Simulation summary

rev-vdW-DF2 predicts that monoclinic ZrWO₅ (space group Pm) (+2% biaxial strain in the (001) plane, other dimensions held) has a harmonic mean of the directional hole effective masses of 1.950 mₑ, an energy difference ΔE with respect to the unstrained lattice of 11.87 meV atom⁻¹ and a ⟨σ∥⟩ (tension positive) of 6.716 GPa.
PW91 gives monoclinic ordered Ga₀.₅Al₀.₅N (space group Cm) a harmonic mean of the directional hole effective masses of 0.582 mₑ.
GGA-PBE gives wurtzite CdSe (+1.2% biaxial strain in the (0001) plane) a harmonic mean of the directional hole effective masses of 0.166 mₑ, an energy difference ΔE with respect to the unstrained lattice of 1.716 meV atom⁻¹ and a ⟨σ∥⟩ (tension positive) of 0.906 GPa. Measurements on unstrained CdSe (P63mc) find a hole mass of 0.6 m_e.
LAK predicts that monoclinic AsAl₂BN₄ (space group Pm) has a harmonic mean of the directional hole effective masses of 1.287 mₑ.
r²SCAN predicts that monoclinic Cd₄P₆ICl (space group C2) has a harmonic mean of the directional hole effective masses of 0.530 mₑ.
GGA-PBE gives monoclinic ZrSn₂SiO₈ (space group C2/m) a harmonic mean of the directional hole effective masses of 1.752 mₑ.
LDA gives a 2D form of HfSSe (+2.25% biaxial strain in its plane) a harmonic mean of the directional hole effective masses of 0.191 mₑ, an energy difference ΔE with respect to the unstrained lattice of 10.49 meV atom⁻¹ and an average in-plane stress σ2D (+ tensile, − compressive) of 1.965 N/m.
r²SCAN predicts that KBaZrNbO6 (space group F-43m) (remark: doubtful) has a harmonic mean of the directional hole effective masses of 1.427 mₑ.
LDA predicts that a 2D form of Sb₂SeTe₂ (+1.5% biaxial strain in its plane) has a harmonic mean of the directional hole effective masses of 0.460 mₑ, an energy difference ΔE with respect to the unstrained lattice of 3.611 meV atom⁻¹ and an average in-plane stress σ2D (+ tensile, − compressive) of 1.256 N/m.
rev-vdW-DF2 predicts that Al3Ga5N8 (space group Pmm2) has a harmonic mean of the directional hole effective masses of 0.427 mₑ.
LDA predicts that W3MoO12 (space group P4/mmm) (remark: doubtful: the gap is so narrow that the bands may be inverted) has a harmonic mean of the directional hole effective masses of 1.742 mₑ.
r²SCAN predicts that monoclinic LaBrCl₂ (space group Pm) (remark: doubtful) has a harmonic mean of the directional hole effective masses of 1.797 mₑ.
PBE+D3(BJ) gives tetragonal LuOBiS₂ (space group P4/nmm) (on the lattice of LaOBiS2) a harmonic mean of the directional hole effective masses of 0.278 mₑ.
GGA-PBE predicts that trigonal Cd₄Zn₄S₇Se (space group P3m1) has a harmonic mean of the directional hole effective masses of 0.424 mₑ.
GGA-PBE gives Li8PbO6 (space group R-3) (remark: doubtful) a harmonic mean of the directional hole effective masses of 1.575 mₑ.
GGA-PBEsol gives Ge5Si3 (space group R3m) (+1.5% uniaxial strain along [0001]) a harmonic mean of the directional hole effective masses of 0.106 mₑ.